Simulation summary

Q: What does PBEsol give for CoNiAl₆ (R3m, no. 160)?
A: The DOS within ~0.2 eV of EF is 0.669 states/eV per atom, the spin polarization ratio near the Fermi energy is -33.59 % and the largest local spin magnetic moment μ_spin is 1.094 μB.

Task: estimate the rVV10 result for RhCo3 (P-6m2).
Answer: DOS within ~0.2 eV of EF 1.049 states/eV per atom, mean Fermi velocity ⟨vF⟩ 3.097 10⁵ m/s, spin polarization ratio near the Fermi energy -43.40 % and largest local spin magnetic moment μ_spin 1.816 μB

Task: estimate the r2SCAN result for Rh₃MnAs₄ (Pm, no. 6).
Answer: DOS within ~0.2 eV of EF 0.494 states/eV per atom, spin polarization ratio near the Fermi energy -9.38 %, shear modulus (VRH average) 56.84 GPa, VRH-averaged elastic modulus E 146.9 GPa, largest local spin magnetic moment μ_spin 3.423 μB and ν_VRH 0.292

Task: estimate the PBEsol result for PdIn₃ (Pmmn, no. 59) (at the lattice parameters of PdSn₃) (remark: doubtful: the k-mesh, or the interpolation on it, may be too coarse).
Answer: DOS within ~0.2 eV of EF 0.410 states/eV per atom